Crystal & Symmetry & Functional & Result \\
\hline
Y2CuAg3 & P4mm, No. 99 & r2SCAN & mean Bader basin volume (Y) 15.6 Å³; mean Bader basin volume (Cu) 20.1 Å³; mean Bader basin volume (Ag) 23.6 Å³ \\
Li2TaVSe4 & P-6m2, No. 187 & r2SCAN & mean Bader basin volume (Li) 3.6 Å³; mean Bader basin volume (Ta) 15.0 Å³; mean Bader basin volume (V) 10.9 Å³; mean Bader basin volume (Se) 27.6 Å³ \\
Ca2Zn4InGa3 & P-4m2 & r2SCAN & mean Bader basin volume (Ca) 14.7 Å³; mean Bader basin volume (Zn) 19.2 Å³; mean Bader basin volume (In) 24.0 Å³; mean Bader basin volume (Ga) 22.1 Å³ \\
CoNi2Bi2S2 & C2/m, No. 12 & r2SCAN & mean Bader basin volume (Co) 12.1 Å³; mean Bader basin volume (Ni) 12.3 Å³; mean Bader basin volume (Bi) 24.8 Å³; mean Bader basin volume (S) 20.9 Å³ \\
RbCdBr3 & Pnma, No. 62 & r²SCAN+rVV10 & mean Bader basin volume (Rb) 27.2 Å³; mean Bader basin volume (Cd) 17.2 Å³; mean Bader basin volume (Br) 36.4 Å³ \\
TbCrO4 & I41/a & r²SCAN+U & mean Bader basin volume (Tb) 13.2 Å³; mean Bader basin volume (Cr) 7.1 Å³; mean Bader basin volume (O) 12.7 Å³ \\
Y3Ni8Ag & R3m, No. 160 & r2SCAN & mean Bader basin volume (Y) 14.0 Å³; mean Bader basin volume (Ni) 14.2 Å³; mean Bader basin volume (Ag) 18.0 Å³ \\
Y3ZnIn3 & C2/m & r2SCAN & mean Bader basin volume (Y) 18.7 Å³; mean Bader basin volume (Zn) 22.2 Å³; mean Bader basin volume (In) 34.1 Å³ \\
YTe5 & Cmcm & r²SCAN+rVV10 & mean Bader basin volume (Y) 15.7 Å³; mean Bader basin volume (Te) 39.5 Å³ \\
PtCuSi & F-43m, No. 216 & r2SCAN & mean Bader basin volume (Pt) 22.3 Å³; mean Bader basin volume (Cu) 11.8 Å³; mean Bader basin volume (Si) 9.7 Å³ \\
YThPd6 & P4/mmm, No. 123 & r2SCAN & mean Bader basin volume (Y) 13.4 Å³; mean Bader basin volume (Th) 18.6 Å³; mean Bader basin volume (Pd) 18.3 Å³ \\
Cs2KAlP2 & Ibam & r²SCAN+rVV10 & mean Bader basin volume (Cs) 39.8 Å³; mean Bader basin volume (K) 20.1 Å³; mean Bader basin volume (Al) 7.1 Å³; mean Bader basin volume (P) 40.7 Å³ \\
Ra3MnO5 & I4/mcm, No. 140 & r²SCAN+U & mean Bader basin volume (Ra) 26.8 Å³; mean Bader basin volume (Mn) 8.8 Å³; mean Bader basin volume (O) 15.9 Å³ \\
HfPt3Zn2 & P-3m1 & r2SCAN & mean Bader basin volume (Hf) 11.8 Å³; mean Bader basin volume (Pt) 20.1 Å³; mean Bader basin volume (Zn) 10.8 Å³ \\
GeIrTe & P21 & r2SCAN & mean Bader basin volume (Ge) 16.6 Å³; mean Bader basin volume (Ir) 20.4 Å³; mean Bader basin volume (Te) 23.9 Å³ \\
CuSb2S4 & Fd-3m, No. 227 & r2SCAN & mean Bader basin volume (Cu) 14.0 Å³; mean Bader basin volume (Sb) 19.1 Å³; mean Bader basin volume (S) 25.9 Å³ \\
Cs3BP2 & C2/c, No. 15 & r²SCAN+rVV10 & mean Bader basin volume (Cs) 39.5 Å³; mean Bader basin volume (B) 17.9 Å³; mean Bader basin volume (P) 39.0 Å³ \\
Pa2AmO6 & P-3m1, No. 164 & r2SCAN & mean Bader basin volume (Pa) 15.5 Å³; mean Bader basin volume (Am) 17.3 Å³; mean Bader basin volume (O) 12.4 Å³ \\
AgAs2 & P2_1/c, No. 14 & r2SCAN & mean Bader basin volume (Ag) 22.4 Å³; mean Bader basin volume (As) 23.1 Å³ \\
Ba3Bi2Te2S4 & R-3m & r²SCAN+rVV10 & mean Bader basin volume (Ba) 27.1 Å³; mean Bader basin volume (Bi) 26.6 Å³; mean Bader basin volume (Te) 42.5 Å³; mean Bader basin volume (S) 34.0 Å³ \\
LiAgNiF4 & Imma & r²SCAN+U & mean Bader basin volume (Li) 3.2 Å³; mean Bader basin volume (Ag) 20.3 Å³; mean Bader basin volume (Ni) 9.2 Å³; mean Bader basin volume (F) 13.7 Å³ \\
Y8As3Te4Se & R-3m, No. 166 & r²SCAN+rVV10 & mean Bader basin volume (Y) 16.4 Å³; mean Bader basin volume (As) 33.8 Å³; mean Bader basin volume (Te) 40.1 Å³; mean Bader basin volume (Se) 32.3 Å³ \\
Pb3Mn5V2O16 & P-3m1, No. 164 & r²SCAN+U & mean Bader basin volume (Pb) 20.4 Å³; mean Bader basin volume (Mn) 7.8 Å³; mean Bader basin volume (V) 7.3 Å³; mean Bader basin volume (O) 13.1 Å³ \\
VNi3Al2 & P4/mmm, No. 123 & r2SCAN & mean Bader basin volume (V) 10.4 Å³; mean Bader basin volume (Ni) 16.6 Å³; mean Bader basin volume (Al) 5.7 Å³ \\